Relaxed structures from a DFT study of these cases:
- bis(ethylcyclopentadienyl)ruthenium adsorbed on hydroxylated monoclinic HfO2(-111), with 2.3 terminal OH and 2.3 bridging OH per nm²
- the reaction O-H* + Ru(EtCp)2 → O-Ru(EtCp)* + EtCpH (Ru(EtCp)2 = bis(ethylcyclopentadienyl)ruthenium) on hydroxylated monoclinic HfO2(-111), with 2.3 terminal OH and 2.3 bridging OH per nm²
- the reaction Ru(EtCp)2 → Ru(EtCp)* + EtCp* (Ru(EtCp)2 = bis(ethylcyclopentadienyl)ruthenium) on hydroxylated monoclinic HfO2(-111), with 2.3 terminal OH and 2.3 bridging OH per nm²

They can include metastable forms and reference structures, such as a clean host or a free molecule. Learned potentials proposed many of the starting structures, and made any amorphous part.

A slab (C14H30Hf36O78Ru), relaxed in r2SCAN+rVV10 with the first 45 atoms held:
159
Lattice="11.8704 0 0 -4.9449 11.0328 0 0 0 32.5" pbc="T T F"
H 5.751 0.775 6.004
H 0.148 4.439 6
H 6.411 8.122 6.001
O 6.536 0.742 6.556
O 0.933 4.409 6.553
O 7.196 8.091 6.554
H 7.313 2.317 6.789
H 1.708 5.995 6.787
H -3.897 9.674 6.787
O 7.827 3.063 7.194
O 2.221 6.74 7.193
O -3.384 10.418 7.194
O 10.59 0.437 7.717
O 4.985 4.115 7.717
O -0.62 7.793 7.717
O 4.18 0.523 7.891
O -1.425 4.201 7.891
O 4.84 7.878 7.891
O 1.743 1.992 8.309
Hf 9.5 2.307 8.263
O 8.008 5.67 8.308
Hf 3.895 5.984 8.263
O 2.403 9.348 8.307
Hf -1.71 9.662 8.263
Hf 6.26 0.164 8.485
O 8.253 0.694 8.528
Hf 3.756 2.563 8.468
Hf 0.655 3.841 8.484
O 2.648 4.372 8.528
Hf -1.849 6.241 8.467
Hf 6.92 7.519 8.484
O -2.957 8.05 8.527
Hf 4.416 9.918 8.467
Hf 0.508 0.409 8.787
Hf 6.774 4.087 8.787
Hf 1.168 7.764 8.787
O 5.817 2.116 9.188
O 0.213 5.793 9.187
O 6.478 9.47 9.187
O -0.556 2.245 9.378
O 5.71 5.923 9.378
O 0.104 9.6 9.378
O 8.502 3.201 9.728
O 2.897 6.879 9.728
O -2.708 10.556 9.728
O 3.7 2.764 10.434
O -1.908 6.443 10.433
O 4.361 10.128 10.442
O 6.618 0.147 10.794
O 1.007 3.824 10.783
O 7.27 7.51 10.789
O 0.205 0.298 10.941
O 6.47 3.975 10.939
O 0.865 7.656 10.938
Hf 5.495 1.975 11.297
Hf -0.116 5.654 11.294
Hf 6.143 9.34 11.31
Hf -0.268 2.275 11.544
Hf 5.997 5.956 11.542
Hf 0.394 9.634 11.547
O 4.225 0.413 11.614
O -1.382 4.091 11.617
O 4.882 7.769 11.621
O 9.627 1.681 11.683
O 4.02 5.359 11.673
O -1.587 9.037 11.675
Hf -2.697 10.849 11.75
Hf 8.51 3.495 11.751
Hf 2.904 7.172 11.751
Hf 8.37 0.114 12.008
Hf 2.756 3.796 11.98
Hf -2.851 7.473 11.982
O 8.032 5.475 12.349
O 1.774 1.793 12.351
O 2.428 9.148 12.361
O 7.24 1.948 12.511
O 1.627 5.625 12.499
O -3.975 9.307 12.513
O 4.552 3.009 12.843
O -1.056 6.686 12.844
O 5.21 10.354 12.884
O -0.27 2.542 13.57
O 5.986 6.214 13.574
O 0.373 9.892 13.578
O 8.796 3.543 13.916
O 3.188 7.184 13.911
O -2.405 10.882 13.919
O 2.427 3.661 14.077
O -3.183 7.333 14.078
O 3.08 11.006 14.108
Hf 1.473 1.681 14.502
Hf 7.733 5.361 14.51
Hf 2.122 9.03 14.511
O 5.59 1.393 14.737
O -0.013 5.074 14.733
Hf 7.589 1.93 14.808
Hf 4.494 3.212 14.805
Hf 1.981 5.603 14.794
Hf -1.115 6.891 14.808
O 6.257 8.747 14.779
Hf -3.619 9.281 14.789
Hf 5.142 10.563 14.878
O 0.252 0.097 15.021
Hf -1.265 3.475 15.019
O 6.505 3.773 15.006
Hf 4.999 7.137 15.032
O 0.897 7.447 15.012
Hf -0.599 10.824 15.043
O 9.662 1.593 15.365
O 4.052 5.245 15.413
O -1.549 8.924 15.402
O 3.26 1.672 15.57
O -2.344 5.346 15.577
O 3.903 8.977 15.556
O 0.433 2.734 16.084
O 6.674 6.379 16.101
O 1.074 10.068 16.104
H 0.952 3.497 16.468
H 7.205 7.123 16.494
H 1.592 10.825 16.493
O 7.304 1.328 16.723
O 1.693 5.002 16.728
O -3.87 8.634 16.716
H -3.06 8.618 17.233
H 8.07 1.217 17.296
H 2.493 4.95 17.258
H 6.185 9.668 17.289
H -0.353 1.297 17.53
C 5.526 10.363 17.801
H -3.14 11.027 17.942
C 10.735 0.729 18.007
H 3.424 0.683 18.172
H -0.529 3.516 18.375
C 2.656 0.053 18.626
H 8.856 3.144 18.596
C 4.385 10.01 18.597
H 3.931 9.033 18.655
H -1.872 10.082 18.744
C 9.748 1.246 18.908
C 8.89 0.152 19.274
C 9.557 2.678 19.303
C -1.027 3.493 19.347
H -1.229 4.524 19.64
H 1.917 1.676 19.834
H -3.681 8.834 19.832
H 8.04 0.223 19.936
Ru 5.99 10.724 19.887
C 2.222 0.634 19.968
H -0.324 3.059 20.06
H 9.059 2.709 20.277
C -4.166 9.535 20.495
H 3.084 0.652 20.648
C -3.842 10.924 20.632
C 6.606 9.233 21.356
H 6.136 8.269 21.47
C 0.189 0.439 21.591
H 0.175 1.466 21.927
C 6.238 10.434 22.035
H 5.445 10.539 22.758

A slab (C14H30Hf36O78Ru), relaxed in r2SCAN+rVV10 with the first 45 atoms held:
159
Lattice="11.8704 0 0 -4.9449 11.0328 0 0 0 32.5" pbc="T T F"
H 5.751 0.775 6.004
H 0.148 4.439 6
H 6.411 8.122 6.001
O 6.536 0.742 6.556
O 0.933 4.409 6.553
O 7.196 8.091 6.554
H 7.313 2.317 6.789
H 1.708 5.995 6.787
H -3.897 9.674 6.787
O 7.827 3.063 7.194
O 2.221 6.74 7.193
O -3.384 10.418 7.194
O 10.59 0.437 7.717
O 4.985 4.115 7.717
O -0.62 7.793 7.717
O 4.18 0.523 7.891
O -1.425 4.201 7.891
O 4.84 7.878 7.891
O 1.743 1.992 8.309
Hf 9.5 2.307 8.263
O 8.008 5.67 8.308
Hf 3.895 5.984 8.263
O 2.403 9.348 8.307
Hf -1.71 9.662 8.263
Hf 6.26 0.164 8.485
O 8.253 0.694 8.528
Hf 3.756 2.563 8.468
Hf 0.655 3.841 8.484
O 2.648 4.372 8.528
Hf -1.849 6.241 8.467
Hf 6.92 7.519 8.484
O -2.957 8.05 8.527
Hf 4.416 9.918 8.467
Hf 0.508 0.409 8.787
Hf 6.774 4.087 8.787
Hf 1.168 7.764 8.787
O 5.817 2.116 9.188
O 0.213 5.793 9.187
O 6.478 9.47 9.187
O -0.556 2.245 9.378
O 5.71 5.923 9.378
O 0.104 9.6 9.378
O 8.502 3.201 9.728
O 2.897 6.879 9.728
O -2.708 10.556 9.728
O 3.7 2.773 10.442
O -1.904 6.442 10.433
O 4.358 10.119 10.432
O 6.609 0.154 10.788
O 1.014 3.825 10.794
O 7.273 7.502 10.784
O 0.206 0.3 10.938
O 6.47 3.977 10.941
O 0.865 7.652 10.938
Hf 5.482 1.985 11.309
Hf -0.109 5.652 11.296
Hf 6.151 9.33 11.293
Hf -0.266 2.279 11.547
Hf 0.392 9.633 11.541
O 4.222 0.414 11.619
O -1.379 4.091 11.613
Hf 5.996 5.955 11.55
O 4.884 7.768 11.615
O 9.624 1.682 11.675
Hf 8.513 3.496 11.749
O 4.022 5.358 11.684
O -1.586 9.036 11.673
Hf 2.907 7.171 11.752
Hf -2.701 10.849 11.751
Hf 8.36 0.119 11.978
Hf 2.765 3.791 12.008
Hf -2.848 7.473 11.98
O 2.428 9.15 12.347
O 1.768 1.792 12.362
O 8.037 5.473 12.35
O 7.235 1.954 12.509
O 1.636 5.626 12.512
O -3.979 9.302 12.501
O -1.052 6.684 12.844
O 5.212 10.363 12.841
O 4.549 2.999 12.882
O -0.286 2.536 13.578
O 5.991 6.225 13.579
O 0.38 9.89 13.571
O 8.81 3.527 13.916
O 3.197 7.217 13.923
O -2.416 10.861 13.911
O 2.419 3.65 14.108
O -3.175 7.339 14.077
O 3.081 11.016 14.068
Hf 1.464 1.674 14.511
Hf 7.74 5.36 14.498
Hf 2.128 9.039 14.505
O -0.012 5.07 14.743
O 6.252 8.752 14.75
O 5.597 1.39 14.776
Hf 7.591 1.927 14.782
Hf 1.987 5.606 14.808
Hf -1.109 6.887 14.806
Hf -3.625 9.279 14.797
Hf 5.15 10.571 14.803
Hf 4.484 3.209 14.875
O 0.239 0.092 15.012
Hf -1.26 3.469 15.043
O 6.519 3.773 15.013
Hf 4.998 7.151 15.045
O 0.902 7.45 15.007
Hf -0.606 10.813 15.031
O 9.661 1.57 15.403
O 4.06 5.26 15.372
O -1.551 8.921 15.414
O 3.243 1.62 15.56
O -2.342 5.346 15.573
O 3.917 9.041 15.561
O 0.416 2.712 16.106
O 6.723 6.408 16.08
O 1.07 10.056 16.099
H 0.933 3.469 16.493
H 7.237 7.171 16.468
H 1.602 10.802 16.487
O 7.339 1.272 16.708
O 1.705 5.011 16.73
O 7.968 8.684 16.735
H 8.153 1.257 17.218
H 5.481 2.306 17.227
H -3.092 8.632 17.25
H 2.481 4.894 17.288
H 6.165 4.895 17.589
H 4.975 7.371 17.617
C 4.898 3.048 17.765
H 3.206 7.136 17.792
H 8.205 3.528 17.989
C 5.328 4.389 18.045
H 9.852 4.112 18.311
C 4.131 7.384 18.318
H 3.143 1.879 18.539
C 3.717 2.793 18.54
H 9.403 2.464 18.747
C 9.038 3.493 18.696
H 4.048 8.41 18.679
C 4.407 4.973 18.97
C 3.415 3.979 19.274
C 4.425 6.393 19.446
H 7.472 1.232 19.702
Ru 5.389 3.245 19.868
H 2.575 4.119 19.939
H 5.401 6.628 19.877
H 8.348 5.056 20.007
C 8.595 3.992 20.067
H 3.69 6.512 20.247
C 7.019 1.911 20.409
C 7.422 3.266 20.651
H 9.437 3.914 20.766
C 5.889 1.615 21.232
H 5.363 0.674 21.269
C 6.522 3.798 21.632
C 5.58 2.784 21.99
H 6.56 4.8 22.033
H 4.782 2.884 22.708

A slab (C14H30Hf36O78Ru), relaxed in r2SCAN+rVV10 with the first 45 atoms held:
159
Lattice="11.8704 0 0 -4.9449 11.0328 0 0 0 32.5" pbc="T T F"
H 5.751 0.775 6.004
H 0.148 4.439 6
H 6.411 8.122 6.001
O 6.536 0.742 6.556
O 0.933 4.409 6.553
O 7.196 8.091 6.554
H 7.313 2.317 6.789
H 1.708 5.995 6.787
H -3.897 9.674 6.787
O 7.827 3.063 7.194
O 2.221 6.74 7.193
O -3.384 10.418 7.194
O 10.59 0.437 7.717
O 4.985 4.115 7.717
O -0.62 7.793 7.717
O 4.18 0.523 7.891
O -1.425 4.201 7.891
O 4.84 7.878 7.891
O 1.743 1.992 8.309
Hf 9.5 2.307 8.263
O 8.008 5.67 8.308
Hf 3.895 5.984 8.263
O 2.403 9.348 8.307
Hf -1.71 9.662 8.263
Hf 6.26 0.164 8.485
O 8.253 0.694 8.528
Hf 3.756 2.563 8.468
Hf 0.655 3.841 8.484
O 2.648 4.372 8.528
Hf -1.849 6.241 8.467
Hf 6.92 7.519 8.484
O -2.957 8.05 8.527
Hf 4.416 9.918 8.467
Hf 0.508 0.409 8.787
Hf 6.774 4.087 8.787
Hf 1.168 7.764 8.787
O 5.817 2.116 9.188
O 0.213 5.793 9.187
O 6.478 9.47 9.187
O -0.556 2.245 9.378
O 5.71 5.923 9.378
O 0.104 9.6 9.378
O 8.502 3.201 9.728
O 2.897 6.879 9.728
O -2.708 10.556 9.728
O 3.698 2.764 10.436
O -1.906 6.441 10.434
O 4.357 10.12 10.433
O 6.613 0.148 10.787
O 1.007 3.826 10.791
O 7.274 7.501 10.786
O 0.204 0.304 10.94
O 6.471 3.975 10.939
O 0.865 7.653 10.937
Hf 5.492 1.977 11.295
Hf -0.113 5.653 11.293
Hf 6.151 9.333 11.293
Hf 5.997 5.952 11.542
Hf 0.392 9.63 11.546
O 4.227 0.413 11.622
Hf -0.272 2.282 11.573
O -1.381 4.091 11.615
O 4.884 7.767 11.614
O 9.626 1.679 11.684
O 4.018 5.358 11.675
O -1.585 9.037 11.674
Hf -2.701 10.854 11.749
Hf 8.517 3.492 11.756
Hf 2.906 7.171 11.751
Hf 8.36 0.114 11.984
Hf 2.754 3.797 11.987
Hf -2.849 7.477 11.98
O 1.765 1.797 12.357
O 8.038 5.466 12.356
O 2.429 9.145 12.355
O 7.238 1.95 12.508
O 1.628 5.628 12.512
O -3.975 9.314 12.494
O 4.554 3.008 12.844
O -1.045 6.683 12.844
O 5.208 10.357 12.84
O -0.285 2.561 13.611
O 5.985 6.213 13.57
O 0.378 9.877 13.578
O 8.816 3.513 13.943
O 3.199 7.199 13.922
O -2.405 10.876 13.917
O 2.433 3.661 14.084
O -3.185 7.357 14.062
O 3.077 11.002 14.078
Hf 1.465 1.68 14.505
Hf 7.732 5.355 14.499
Hf 2.131 9.033 14.514
O 5.602 1.386 14.738
O 6.259 8.741 14.738
Hf 7.601 1.917 14.797
Hf 4.501 3.205 14.805
O 0.003 5.072 14.816
Hf 1.994 5.601 14.811
Hf -1.106 6.905 14.801
Hf -3.621 9.283 14.797
Hf 5.154 10.56 14.802
O 0.241 0.089 14.996
O 6.515 3.762 15.015
Hf 5.009 7.144 15.031
O 0.913 7.447 15.02
Hf -0.599 10.823 15.032
Hf -1.27 3.489 15.126
O 9.667 1.53 15.389
O 4.078 5.242 15.402
O -1.55 8.928 15.413
O -2.348 5.388 15.491
O 3.27 1.661 15.569
O 3.924 9.015 15.578
O 0.474 2.681 16.102
O 6.685 6.391 16.096
O 1.072 10.062 16.102
H 1.013 3.411 16.494
H 7.208 7.143 16.483
H 1.591 10.818 16.491
O 7.308 1.298 16.729
O 7.968 8.689 16.733
O 1.802 5.002 16.759
H 8.111 1.213 17.25
H 2.653 4.948 17.204
H -3.093 8.646 17.25
H 10.178 2.442 17.645
H -1.169 7.611 17.704
C 9.909 3.47 17.85
H 7.667 3.409 18.038
H 0.038 4.543 17.951
C 8.585 3.97 18.123
C -1.035 4.555 18.075
C 8.705 5.341 18.485
C -1.785 5.711 18.453
H 7.879 5.994 18.724
C -1.197 7.071 18.666
H -0.15 6.957 18.956
H 0.643 2.365 19.091
H -2.981 8.087 19.397
C -1.941 7.922 19.687
H -1.466 8.898 19.799
H 2.116 1.837 19.913
Ru 9.817 4.106 19.922
C 1.047 2.013 20.042
H 0.581 1.052 20.268
H -1.948 7.425 20.659
H 1.317 3.964 20.921
H 10.166 1.41 20.973
C 0.798 3.029 21.152
C 10.114 2.441 21.291
C -0.646 3.341 21.394
H 7.927 2.723 21.678
C 8.924 3.136 21.662
C -1.17 4.599 21.839
C 9.285 4.475 21.999
H -0.584 5.488 22.021
H 1.236 2.659 22.087
H 8.61 5.252 22.323

A slab (C14H30Hf36O78Ru), relaxed in r2SCAN+rVV10 with the first 45 atoms held:
159
Lattice="11.8704 0 0 -4.9449 11.0328 0 0 0 32.5" pbc="T T F"
H 5.751 0.775 6.004
H 0.148 4.439 6
H 6.411 8.122 6.001
O 6.536 0.742 6.556
O 0.933 4.409 6.553
O 7.196 8.091 6.554
H 7.313 2.317 6.789
H 1.708 5.995 6.787
H -3.897 9.674 6.787
O 7.827 3.063 7.194
O 2.221 6.74 7.193
O -3.384 10.418 7.194
O 10.59 0.437 7.717
O 4.985 4.115 7.717
O -0.62 7.793 7.717
O 4.18 0.523 7.891
O -1.425 4.201 7.891
O 4.84 7.878 7.891
O 1.743 1.992 8.309
Hf 9.5 2.307 8.263
O 8.008 5.67 8.308
Hf 3.895 5.984 8.263
O 2.403 9.348 8.307
Hf -1.71 9.662 8.263
Hf 6.26 0.164 8.485
O 8.253 0.694 8.528
Hf 3.756 2.563 8.468
Hf 0.655 3.841 8.484
O 2.648 4.372 8.528
Hf -1.849 6.241 8.467
Hf 6.92 7.519 8.484
O -2.957 8.05 8.527
Hf 4.416 9.918 8.467
Hf 0.508 0.409 8.787
Hf 6.774 4.087 8.787
Hf 1.168 7.764 8.787
O 5.817 2.116 9.188
O 0.213 5.793 9.187
O 6.478 9.47 9.187
O -0.556 2.245 9.378
O 5.71 5.923 9.378
O 0.104 9.6 9.378
O 8.502 3.201 9.728
O 2.897 6.879 9.728
O -2.708 10.556 9.728
O 3.698 2.764 10.435
O -1.908 6.442 10.433
O 4.36 10.119 10.435
O 6.612 0.15 10.79
O 1.008 3.823 10.787
O 7.274 7.504 10.789
O 0.207 0.298 10.939
O 6.469 3.974 10.937
O 0.863 7.658 10.94
Hf 5.491 1.978 11.296
Hf -0.114 5.654 11.293
Hf 6.153 9.332 11.295
Hf -0.268 2.275 11.545
Hf 5.997 5.951 11.545
O 4.223 0.414 11.616
O -1.38 4.088 11.616
O 4.887 7.768 11.623
Hf 0.389 9.637 11.57
O 9.624 1.68 11.674
O 4.019 5.36 11.672
Hf 2.904 7.175 11.748
O -1.585 9.034 11.685
Hf 8.511 3.493 11.75
Hf -2.693 10.849 11.754
Hf 8.36 0.119 11.985
Hf 2.756 3.799 11.984
Hf -2.849 7.468 11.984
O 1.772 1.79 12.358
O 8.033 5.464 12.352
O 2.429 9.153 12.352
O 7.233 1.95 12.512
O 1.629 5.635 12.496
O -3.969 9.308 12.511
O 4.557 3.007 12.85
O -1.061 6.673 12.841
O 5.216 10.365 12.842
O -0.281 2.528 13.576
O 5.98 6.193 13.577
O 0.382 9.917 13.602
O 8.806 3.518 13.921
O 3.197 7.201 13.915
O -2.396 10.883 13.946
O 2.417 3.679 14.068
O -3.199 7.313 14.075
O 3.095 11.017 14.082
Hf 1.47 1.682 14.505
Hf 7.736 5.353 14.512
Hf 2.124 9.035 14.5
O -0.007 5.056 14.741
O 6.262 8.739 14.728
O 5.605 1.397 14.801
Hf 7.599 1.923 14.806
Hf 4.498 3.236 14.81
Hf 1.981 5.608 14.8
Hf -1.116 6.875 14.804
Hf -3.607 9.268 14.789
Hf 5.163 10.558 14.804
O 0.251 0.083 15.019
Hf -1.258 3.463 15.036
O 6.519 3.768 15.02
Hf 5.005 7.147 15.027
O 0.899 7.444 14.996
Hf -0.607 10.859 15.109
O -1.545 8.873 15.337
O 9.676 1.562 15.41
O 4.047 5.257 15.409
O 3.261 1.724 15.516
O -2.346 5.328 15.581
O 3.931 9.016 15.566
O 0.418 2.709 16.107
O 6.673 6.384 16.101
O 1.134 10.042 16.09
H 0.937 3.459 16.499
H 7.193 7.141 16.486
H 1.66 10.78 16.484
O 1.686 5.035 16.744
O 7.964 8.655 16.722
O 7.378 1.335 16.757
H 8.225 1.28 17.209
H 2.484 5 17.277
H -3.146 8.585 17.305
H -1.14 9.771 17.261
C -1.336 10.748 17.688
H -3.589 10.878 17.677
H 5.861 3.21 17.82
H 4.314 4.074 17.756
H -1.055 7.862 17.881
C 2.305 0.256 17.99
H 5.664 0.468 18.244
C 4.592 0.574 18.298
H -0.42 6.263 18.271
C 5.119 3.745 18.421
C 2.504 1.443 18.745
C -1.006 7.098 18.662
H 5.596 4.644 18.815
C 3.906 1.646 18.94
H -2.02 6.738 18.853
H 1.723 2.094 19.108
C 4.577 2.842 19.532
H 0.659 8.014 19.673
Ru -1.619 10.72 19.812
C -0.347 7.661 19.919
H 5.402 2.522 20.175
H 3.871 3.388 20.164
H -3.258 8.355 20.238
H -0.214 6.844 20.639
C -1.082 8.766 20.616
C -2.501 8.957 20.717
C -0.466 9.789 21.408
H 0.599 9.92 21.536
C -2.749 10.088 21.557
H -3.718 10.482 21.819
C -1.486 10.604 21.984
H 3.613 0.423 22.628

A slab (C14H30Hf36O78Ru), relaxed in r2SCAN+rVV10 with the first 45 atoms held:
159
Lattice="11.8704 0 0 -4.9449 11.0328 0 0 0 32.5" pbc="T T F"
H 5.751 0.775 6.004
H 0.148 4.439 6
H 6.411 8.122 6.001
O 6.536 0.742 6.556
O 0.933 4.409 6.553
O 7.196 8.091 6.554
H 7.313 2.317 6.789
H 1.708 5.995 6.787
H -3.897 9.674 6.787
O 7.827 3.063 7.194
O 2.221 6.74 7.193
O -3.384 10.418 7.194
O 10.59 0.437 7.717
O 4.985 4.115 7.717
O -0.62 7.793 7.717
O 4.18 0.523 7.891
O -1.425 4.201 7.891
O 4.84 7.878 7.891
O 1.743 1.992 8.309
Hf 9.5 2.307 8.263
O 8.008 5.67 8.308
Hf 3.895 5.984 8.263
O 2.403 9.348 8.307
Hf -1.71 9.662 8.263
Hf 6.26 0.164 8.485
O 8.253 0.694 8.528
Hf 3.756 2.563 8.468
Hf 0.655 3.841 8.484
O 2.648 4.372 8.528
Hf -1.849 6.241 8.467
Hf 6.92 7.519 8.484
O -2.957 8.05 8.527
Hf 4.416 9.918 8.467
Hf 0.508 0.409 8.787
Hf 6.774 4.087 8.787
Hf 1.168 7.764 8.787
O 5.817 2.116 9.188
O 0.213 5.793 9.187
O 6.478 9.47 9.187
O -0.556 2.245 9.378
O 5.71 5.923 9.378
O 0.104 9.6 9.378
O 8.502 3.201 9.728
O 2.897 6.879 9.728
O -2.708 10.556 9.728
O 3.701 2.765 10.434
O -1.907 6.444 10.433
O 4.36 10.124 10.438
O 6.616 0.148 10.792
O 1.007 3.827 10.785
O 7.271 7.507 10.788
O 0.204 0.298 10.941
O 6.471 3.976 10.939
O 0.864 7.655 10.938
Hf 5.494 1.976 11.297
Hf -0.115 5.655 11.295
Hf 6.147 9.336 11.303
Hf -0.269 2.277 11.547
Hf 5.997 5.955 11.545
Hf 0.393 9.632 11.549
O 4.226 0.413 11.616
O -1.383 4.092 11.612
O 4.884 7.769 11.62
O 9.627 1.681 11.684
O 4.02 5.36 11.674
O -1.586 9.036 11.676
Hf -2.697 10.848 11.75
Hf 8.512 3.496 11.752
Hf 2.904 7.173 11.752
Hf 8.365 0.114 11.998
Hf 2.757 3.799 11.98
Hf -2.851 7.472 11.983
O 1.774 1.794 12.347
O 8.032 5.474 12.352
O 2.426 9.146 12.359
O 7.24 1.95 12.51
O 1.628 5.629 12.503
O -3.975 9.306 12.51
O 4.554 3.011 12.842
O -1.055 6.683 12.847
O 5.206 10.351 12.868
O -0.268 2.557 13.572
O 5.984 6.212 13.579
O 0.373 9.886 13.581
O 8.801 3.543 13.923
O 3.193 7.193 13.919
O -2.399 10.88 13.918
O 2.43 3.665 14.074
O -3.184 7.335 14.079
O 3.073 11.001 14.093
Hf 1.478 1.684 14.491
Hf 7.734 5.361 14.512
Hf 2.125 9.033 14.516
O 5.591 1.391 14.737
O -0.012 5.071 14.747
Hf 7.591 1.924 14.803
Hf 4.497 3.213 14.805
Hf 1.982 5.603 14.801
Hf -1.113 6.891 14.81
O 6.258 8.746 14.771
Hf -3.619 9.28 14.794
Hf 5.145 10.562 14.844
O 0.252 0.096 14.99
Hf -1.264 3.473 15.039
O 6.509 3.77 15.011
Hf 5.001 7.141 15.039
O 0.9 7.445 15.015
Hf -0.6 10.823 15.045
O 9.667 1.57 15.333
O 4.054 5.246 15.416
O -1.551 8.92 15.406
O 3.262 1.677 15.564
O -2.344 5.353 15.578
O 3.912 8.998 15.572
O 0.443 2.713 16.08
O 6.678 6.384 16.106
O 1.075 10.067 16.103
H 0.959 3.47 16.476
H 7.205 7.134 16.493
H 1.595 10.824 16.492
O 7.314 1.312 16.718
O 1.702 4.989 16.734
O 7.985 8.657 16.726
H -0.249 0.845 17.201
H -3.076 8.615 17.242
H 8.074 1.195 17.3
H 2.508 4.946 17.255
H 9.366 3.186 17.484
H 3.668 0.347 17.887
C 10.839 0.549 17.879
H 6.068 9.352 17.938
H -2.974 10.83 17.878
H -0.897 3.298 18.219
C 5.555 10.244 18.269
C 9.951 2.95 18.394
C 2.833 0.017 18.513
C 9.974 1.463 18.572
H 2.21 2.022 18.983
H -1.805 10.126 19.008
C 4.48 10.325 19.208
C 9.098 0.671 19.394
H 9.378 4.793 19.37
C 2.49 1.109 19.518
C 9.325 3.719 19.549
H 8.274 3.455 19.675
H 3.993 9.491 19.689
Ru 11.168 0.352 20.002
H 8.322 1.052 20.04
H 3.387 1.355 20.101
C 1.39 0.753 20.472
H 9.847 3.493 20.481
H -3.466 9.55 20.634
H 0.582 2.763 21.024
C -3.908 10.481 20.951
C 0.555 1.692 21.16
C 6.922 10.618 21.921
C -0.303 0.976 22.05
H 6.45 9.814 22.462
H 10.831 1.409 22.71

A slab (C14H30Hf36O78Ru), relaxed in r2SCAN+rVV10 with the first 45 atoms held:
159
Lattice="11.8704 0 0 -4.9449 11.0328 0 0 0 32.5" pbc="T T F"
H 5.751 0.775 6.004
H 0.148 4.439 6
H 6.411 8.122 6.001
O 6.536 0.742 6.556
O 0.933 4.409 6.553
O 7.196 8.091 6.554
H 7.313 2.317 6.789
H 1.708 5.995 6.787
H -3.897 9.674 6.787
O 7.827 3.063 7.194
O 2.221 6.74 7.193
O -3.384 10.418 7.194
O 10.59 0.437 7.717
O 4.985 4.115 7.717
O -0.62 7.793 7.717
O 4.18 0.523 7.891
O -1.425 4.201 7.891
O 4.84 7.878 7.891
O 1.743 1.992 8.309
Hf 9.5 2.307 8.263
O 8.008 5.67 8.308
Hf 3.895 5.984 8.263
O 2.403 9.348 8.307
Hf -1.71 9.662 8.263
Hf 6.26 0.164 8.485
O 8.253 0.694 8.528
Hf 3.756 2.563 8.468
Hf 0.655 3.841 8.484
O 2.648 4.372 8.528
Hf -1.849 6.241 8.467
Hf 6.92 7.519 8.484
O -2.957 8.05 8.527
Hf 4.416 9.918 8.467
Hf 0.508 0.409 8.787
Hf 6.774 4.087 8.787
Hf 1.168 7.764 8.787
O 5.817 2.116 9.188
O 0.213 5.793 9.187
O 6.478 9.47 9.187
O -0.556 2.245 9.378
O 5.71 5.923 9.378
O 0.104 9.6 9.378
O 8.502 3.201 9.728
O 2.897 6.879 9.728
O -2.708 10.556 9.728
O 3.7 2.765 10.435
O -1.907 6.444 10.433
O 4.359 10.122 10.436
O 6.613 0.15 10.79
O 1.008 3.826 10.787
O 7.273 7.503 10.787
O 0.204 0.298 10.938
O 6.47 3.974 10.939
O 0.865 7.658 10.939
Hf 5.492 1.976 11.297
Hf -0.115 5.655 11.294
Hf 6.151 9.333 11.297
Hf -0.27 2.276 11.541
Hf 5.999 5.953 11.545
O 4.224 0.413 11.615
O -1.383 4.09 11.614
O 4.886 7.769 11.62
Hf 0.391 9.636 11.562
O 9.623 1.68 11.676
O 4.021 5.361 11.676
Hf 2.905 7.178 11.749
O -1.583 9.034 11.683
Hf 8.509 3.491 11.753
Hf -2.695 10.846 11.752
Hf 8.36 0.118 11.991
Hf 2.758 3.8 11.981
Hf -2.85 7.47 11.985
O 1.769 1.79 12.35
O 8.036 5.466 12.354
O 2.428 9.154 12.355
O 7.231 1.947 12.516
O 1.63 5.636 12.498
O -3.972 9.305 12.505
O -1.056 6.677 12.845
O 4.557 3.003 12.851
O 5.212 10.362 12.852
O -0.284 2.538 13.571
O 5.988 6.207 13.575
O 0.382 9.91 13.597
O 8.803 3.519 13.924
O 3.198 7.206 13.915
O -2.399 10.875 13.931
O 2.418 3.675 14.064
O -3.188 7.324 14.077
O 3.092 11.016 14.091
Hf 1.467 1.681 14.487
Hf 7.736 5.355 14.512
Hf 2.129 9.036 14.509
O 6.261 8.745 14.739
O 5.597 1.391 14.816
Hf 7.589 1.92 14.821
Hf 4.496 3.226 14.812
O -0.008 5.064 14.752
Hf 1.984 5.607 14.794
Hf -1.114 6.884 14.808
Hf -3.612 9.273 14.799
Hf 5.161 10.562 14.818
O 0.25 0.091 15.002
Hf -1.262 3.465 15.035
O 6.515 3.769 15.016
Hf 5.006 7.148 15.028
O 0.902 7.444 15.002
Hf -0.615 10.817 15.092
O 9.672 1.569 15.416
O 4.054 5.258 15.395
O -1.538 8.897 15.374
O 3.25 1.705 15.51
O -2.345 5.335 15.578
O 3.93 9.014 15.574
O 0.423 2.712 16.102
O 6.673 6.382 16.103
O 1.122 10.038 16.099
H 0.94 3.48 16.474
H 7.204 7.129 16.495
H 1.641 10.778 16.506
O 1.724 4.986 16.728
O 7.984 8.632 16.707
O 7.356 1.321 16.766
H 8.192 1.251 17.236
H 2.544 4.92 17.226
H -3.122 8.671 17.291
H 4.526 0.5 17.42
H 11.261 0.572 17.551
H 2.008 1.511 17.64
H 4.305 2.804 17.619
H 5.075 4.419 17.649
C 3.669 0.008 17.875
H 6.237 9.866 17.899
C 2.379 0.608 18.096
C 4.941 3.484 18.199
H 5.92 3.011 18.282
C 6.146 10.863 18.336
H -0.35 9.18 18.716
C -1.194 9.852 18.676
H 5.131 10.992 18.723
C -3.288 10.821 19.016
H 3.279 4.121 19.431
C -2.438 9.72 19.367
C 0.245 0.018 19.463
C 4.296 3.737 19.561
Ru 3.494 0.564 19.948
H 0.156 1.034 19.856
H -2.704 8.922 20.045
H 4.856 4.527 20.077
H 6.22 1.536 20.151
H 6.949 10.373 20.291
C 4.237 2.54 20.46
C 5.275 1.572 20.674
C 3.161 2.197 21.343
H 2.227 2.734 21.424
C 4.838 0.647 21.669
H 0.452 10.832 22.035
C 3.527 1.031 22.082
H 2.921 0.53 22.821
